First-principles data

Formula	Space group	Case	Theory	Remark	Result
hexagonal C2SiTi	P63mc, hexagonal	(11-20)-oriented surface, t_film = 8.0 Å	MACE-MPA-0 (machine-learned potential)	-	γ_surf 1.83 J/m²
BiSbSeTe2	-	Bi_Se⁰ in a sheet, 20-site supercell	r²SCAN	-	total spin moment ms of the cell 0.997 μ_B; largest single-site spin moment (m_max) 0.248 μ_B
trigonal CGeSiSn	P3m1, trigonal	(11-20)-oriented surface, t_film = 3.7 Å	MACE-MPA-0 (machine-learned potential)	-	γ_surf 0.81 J/m²
Al5GaTe3Se3	-	sheet	LDA	-	theoretical VBM–CBM gap 1.77 eV
monoclinic As2Ga3P	Cm, monoclinic	S_As (site 1 of 4), sublattice concentration 1/8	SevenNet-l3i5 (machine-learned potential)	-	substitutional energy -0.32 eV
Na3As-type Li3P	-	Cd_Li (9-fold site), 1-in-54 doping, with +2% equibiaxial strain parallel to (0001)	PBE+D3(BJ)	doubtful: it includes the strain energy of another functional's geometry	substitutional energy 1.27 eV
NiAs-type CuSn	-	(10-10)-oriented surface, t_film = 10.7 Å	r²SCAN	doubtful	density of electronic states g(E) within roughly 0.2 eV on either side of the Fermi level 0.426 states/eV per atom
BaO2	Immm	neutral O vacancy, under -1.6% of biaxial strain in the (100) plane, 24-atom cell	HSE06@PBE	-	theoretical widest gap in the density of states around EF 3.960 eV; theoretical energy of the lowest unoccupied state relative to the highest occupied state 3.960 eV